CaY3 (P-6m2), (11-20) surface, 5.4 Å film by HISS → theoretical bandgap energy 0.00 eV
Ba5Ag3 (P63/mcm) by AM05 → DOS near E_F (about ±0.4 eV) 0.877 states/eV per atom
HfRh3B (Pm-3m) by r2SCAN → lattice parameter a 4.096 angstrom
(10-11) AlB2-type MgB2 surface, film thickness 10.6 Å by optB86b-vdW → work function Φ 3.70 eV
(100) Ti3Sn2N5 surface (C2/m), film thickness 15.0 Å by LDA → DOS near E_F (about ±0.2 eV) 0.226 states/eV per atom
Sn6CuAg5 (R-3) by r²SCAN+SOC → DOS near E_F (about ±0.4 eV) 0.363 states/eV per atom
(100) LiAuS2 surface (C2/m), film thickness 16.8 Å by HSE06 → CBM depth below vacuum 5.34 eV
Pt5PdZn4 (P4/mmm) by PET-OMat-S (machine-learned potential) (remark: without LO-TO splitting) → highest Γ-point phonon frequency 209 cm-1
(110) Pd2AgSn surface (Fm-3m), film thickness 9.0 Å by MACE-MPA-0 (machine-learned potential) → surface energy σ 0.78 J/m2
BaSr (Fd-3m) by r²SCAN+SOC → formation enthalpy 0.00 eV atom⁻¹
Zr3AgZn2 (P4/mmm), neutral Ag on the Zr site (13-fold site), supercell size: 24 atoms by HSE06 → DOS near E_F (about ±0.4 eV) 0.553 states/eV per atom
Co6NiGe4 (P3m1), neutral Co vacancy (site 1 of 6), supercell size: 33 atoms by PBEsol → average outward breathing displacement of the defect's nearest neighbours -0.028 angstrom, max. displacement of host atoms 0.130 angstrom